zinc-blende GeSi, Fe_i, ordered model, charge +1, 3 unpaired electrons / r2SCAN + T-matrix (remark: not checked against measurements; leaves out scattering by the defect's spin or reorientation; rough, as its electronic state depends on the k-points; the real, disordered material conducts heat much less well) / lowest resonant phonon-scattering frequency (sharp or broad, from the scattering phase shifts) 2.0 THz
H-terminated InN(0001) apart from the reaction site, reaction NH3(g) + C2H5* → NH2* + C2H6(g) (exchange with a surface group; the molecule's H atom bonds to the surface group's C atom, and the rest of the molecule stays on the surface) at a surface In atom, H on three top atoms in four, a neighbouring In bears H, 1.30 nm² cell / transition-state theory on ωB97M-V//r2SCAN+rVV10 (remark: not checked against measurements) / log10 of the rate of crossing the barrier in s⁻¹ (from the gas at 1 Torr, per free site, 550 °C) 2.3 / log10 of the rate of crossing the barrier in s⁻¹ (from the gas at 1 Torr, per free site, 700 °C) 2.3 / log10 of the rate constant of crossing the barrier in s⁻¹ (from the adsorbed state, 400 °C) 0.6 / log10 of the rate constant of crossing the barrier in s⁻¹ (from the adsorbed state, 550 °C) 2.7 / log10 of the rate constant of crossing the barrier in s⁻¹ (from the adsorbed state, 700 °C) 4.2
O(2×2)/Ru(0001) surface with hcp-site O at 1/4 ML coverage, Zn atom (bonded to 2 C, and to Ru of the surface) of intact adsorbed ZnMe2, coverage 0.99 per nm² / PBEsol ΔSCF on r2SCAN+rVV10 geometries (remark: not checked against measurements; at best metastable, as a reacted form is lower) / core-level Zn 2p3/2 binding-energy shift (relative to Zn bonded to 2 C in gaseous ZnMe2, after adding the adsorbate-free surface's work function) -2.12 eV
reaction Rh(acac)(cod)* → Rh(cod)* + acac* on Rh(211) precovered with 7.3 CO per nm², 1.78 nm² cell, acac: acetylacetonate, cod: 1,5-cyclooctadiene / harmonic transition-state theory on RPBE//rev-vdW-DF2 (remark: no saddle, and the path may rise further; may be too fast, as any rise to the separated fragments isn't counted) / log10 of the reaction probability per collision from the gas (300 °C, if the layer doesn't block it) -30.8